DFT results

Ca4S3OCl4 in C2 | SevenNet-0 (machine-learned potential) (remark: doubtful: it includes the strain energy of another functional's geometry) | excess enthalpy over a mechanical mixture of C2/m CaOCl and C2/m CaSCl: -4.152 meV per atom